TaSi3CGe3 (R3m); MACE-MPA-0 (machine-learned potential); elastic constant C44: 19.93 GPa; Poisson's ratio (Hill average): 0.380; longitudinal speed of sound in a polycrystal: 5.063 km/s; transverse speed of sound in a polycrystal: 2.229 km/s; elastic Debye temperature: 280.8 K
TaW5Rh2 (P-4m2); MACE-MPA-0 (machine-learned potential); elastic constant C44: 84.40 GPa; Poisson's ratio (Hill average): 0.350; longitudinal speed of sound in a polycrystal: 5.138 km/s; transverse speed of sound in a polycrystal: 2.465 km/s; elastic Debye temperature: 330.2 K
Zr2N (R-3m); r2SCAN meta-GGA; elastic constant C44: 1.26 GPa
Ca2NiPd (Fm-3m); DFT-LDA; elastic constant C44: 31.85 GPa; Poisson's ratio (Hill average): 0.358; longitudinal speed of sound in a polycrystal: 4.248 km/s; transverse speed of sound in a polycrystal: 1.999 km/s; elastic Debye temperature: 250.4 K
W2Rh3Zn (P4/mmm); PET-OMat-S (machine-learned potential); elastic constant C44: 142.8 GPa; Poisson's ratio (Hill average): 0.284; longitudinal speed of sound in a polycrystal: 5.237 km/s; transverse speed of sound in a polycrystal: 2.874 km/s; elastic Debye temperature: 390.4 K
NaBe4As3 (R-3m); PET-OMat-S (machine-learned potential); elastic constant C44: 26.78 GPa; Poisson's ratio (Hill average): 0.221; longitudinal speed of sound in a polycrystal: 5.465 km/s; transverse speed of sound in a polycrystal: 3.272 km/s; elastic Debye temperature: 426.4 K
RhZnSn (F-43m); HSE06 hybrid DFT; elastic constant C44: 28.41 GPa; Poisson's ratio (Hill average): 0.400; longitudinal speed of sound in a polycrystal: 4.262 km/s; transverse speed of sound in a polycrystal: 1.744 km/s; elastic Debye temperature: 221.3 K
BaAu2GaGe (I-4m2); PET-MAD-S 1.6 (machine-learned potential); elastic constant C44: 31.68 GPa; Poisson's ratio (Hill average): 0.331; longitudinal speed of sound in a polycrystal: 3.190 km/s; transverse speed of sound in a polycrystal: 1.603 km/s; elastic Debye temperature: 187.8 K
La2LuAlO6 (R-3); SevenNet-l3i5 (machine-learned potential); elastic constant C44: 51.83 GPa; highest zone-centre vibration of the computed cell: 681.3 cm⁻¹; Poisson's ratio (Hill average): 0.329; longitudinal speed of sound in a polycrystal: 5.702 km/s; transverse speed of sound in a polycrystal: 2.876 km/s; elastic Debye temperature: 409.2 K
Ta4C2PS (P-6m2); SevenNet-l3i5 (machine-learned potential); elastic constant C44: 40.30 GPa; Poisson's ratio (Hill average): 0.379; longitudinal speed of sound in a polycrystal: 4.680 km/s; transverse speed of sound in a polycrystal: 2.063 km/s; elastic Debye temperature: 289.2 K
CaYPd4Ga2 (P-6m2); MACE-MPA-0 (machine-learned potential); elastic constant C44: 32.13 GPa; Poisson's ratio (Hill average): 0.304; longitudinal speed of sound in a polycrystal: 3.957 km/s; transverse speed of sound in a polycrystal: 2.100 km/s; elastic Debye temperature: 259.2 K
MgPb3Se3Te (R3m); MACE-MPA-0 (machine-learned potential); elastic constant C44: 8.84 GPa; Poisson's ratio (Hill average): 0.389; longitudinal speed of sound in a polycrystal: 2.242 km/s; transverse speed of sound in a polycrystal: 0.955 km/s; elastic Debye temperature: 99.41 K
Y2AlN3 (P-3m1); PET-MAD-S 1.6 (machine-learned potential); elastic constant C44: 110.7 GPa; Poisson's ratio (Hill average): 0.290; longitudinal speed of sound in a polycrystal: 7.321 km/s; transverse speed of sound in a polycrystal: 3.984 km/s; elastic Debye temperature: 569.9 K
Mo2RuNi (P4/mmm); PET-OMat-S (machine-learned potential); elastic constant C44: 159.2 GPa; Poisson's ratio (Hill average): 0.313; longitudinal speed of sound in a polycrystal: 6.219 km/s; transverse speed of sound in a polycrystal: 3.243 km/s; elastic Debye temperature: 449.1 K
Mo2IrRh (P4/mmm); MACE-MPA-0 (machine-learned potential); elastic constant C44: 195.9 GPa; Poisson's ratio (Hill average): 0.266; longitudinal speed of sound in a polycrystal: 6.305 km/s; transverse speed of sound in a polycrystal: 3.560 km/s; elastic Debye temperature: 479.4 K
HfZr3Ni2 (P4mm); PET-OMat-S (machine-learned potential); elastic constant C44: 42.70 GPa; Poisson's ratio (Hill average): 0.357; longitudinal speed of sound in a polycrystal: 4.396 km/s; transverse speed of sound in a polycrystal: 2.072 km/s; elastic Debye temperature: 263.0 K